- OH-terminated amorphous SiO₂ (4.1 OH nm⁻²), reaction O-H* + MoO2Cl2 → O-MoO2Cl* + HCl at a full inhibitor layer of 2,2,6,6-tetramethyl-3,5-heptanedione (enol) (bound by Hthd + OH* → C11H19O2* + H2O; 1.4 per nm²), less one molecule per cell,, in-plane cell area 1.45 nm², pressure of the gas 10 Pa: transition-state theory on HSE06-D3(BJ)//r2SCAN+rVV10 (remark: not checked against measurements; one patch of a glass that a learned potential made; the slab has a lower form; with estimated vibrations) log10 of the net rate per site in s⁻¹, ignoring competing reactions (250 °C) 3.2, log10 of the net rate per site in s⁻¹, ignoring competing reactions (400 °C) 2.3, log10 of the net rate per site in s⁻¹, ignoring competing reactions (550 °C) 1.8
- Si₃N₄ (amorphous, 4.3 F and 4.3 NH per nm² of surface), reaction SiMe3(NMe2) → SiMe3* + NMe2* (opening one of the surface's Si-N bonds; SiMe3(NMe2) = (dimethylamino)trimethylsilane), in-plane cell area 1.16 nm², pressure of the gas 10 Pa: transition-state theory on optB88-vdW//r2SCAN+rVV10 (remark: r2SCAN+rVV10 missed its lab check on sticking probabilities; its edge-sharing tetrahedra may be unusually reactive; one patch of a glass that a learned potential made; the product can fall back, so it assumes a further step that takes 1 s; the saddle covers only part of the step; the slab has a lower form; with estimated vibrations) log10 of the net rate per site in s⁻¹, ignoring competing reactions (150 °C) -6.3, log10 of the net rate per site in s⁻¹, ignoring competing reactions (250 °C) -8.0, log10 of the net rate per site in s⁻¹, ignoring competing reactions (350 °C) -9.3, log10 of the net rate per site in s⁻¹, ignoring competing reactions (450 °C) -10.3
- OH-terminated amorphous HfO₂ (6.7 OH nm⁻²), reaction OH* + BuSH → SBu* + H2O (BuSH = butanethiol), in-plane cell area 1.19 nm², pressure of the gas 10 Pa: transition-state theory on optB88-vdW//r2SCAN+rVV10 (remark: r2SCAN+rVV10 missed its lab check on sticking probabilities; a lower path may exist; one patch of a glass that a learned potential made; the product can fall back, so it assumes a further step that takes 1 s; with estimated vibrations) log10 of the net rate per site in s⁻¹, ignoring competing reactions (150 °C) -7.2, log10 of the net rate per site in s⁻¹, ignoring competing reactions (250 °C) -5.5, log10 of the net rate per site in s⁻¹, ignoring competing reactions (350 °C) -4.2, log10 of the net rate per site in s⁻¹, ignoring competing reactions (450 °C) -3.3
- clean Ru(0001) surface, reaction [C4H9S]* + HfCp2Cl2 → Cl* + [C4H9S]Hf(C5H5)2Cl (HfCp2Cl2 = dichlorobis(cyclopentadienyl)hafnium) at a full inhibitor layer of butanethiol (bound by BuSH → C4H9S* + ½ H2; 5.7 per nm²), less one molecule per cell,, in-plane cell area 1.57 nm², pressure of the gas 10 Pa: transition-state theory on r2SCAN+rVV10 (remark: not checked against measurements; a higher saddle may lie on the way; from a constrained structure, not a true saddle; with estimated vibrations) log10 of the net rate per site in s⁻¹, ignoring competing reactions (150 °C) -32.7, log10 of the net rate per site in s⁻¹, ignoring competing reactions (250 °C) -26.9, log10 of the net rate per site in s⁻¹, ignoring competing reactions (350 °C) -22.9